{"compound": "Mn diffusion along the Σ11 (113)[1-10] symmetric tilt grain boundary in fcc Rh", "method": "DFT (PBEsol)", "remark": "the same calculation in r2SCAN missed its lab check", "segregation energy from the energetically most favorable site in bulk rhodium (negative if exothermic) [eV]": -0.05}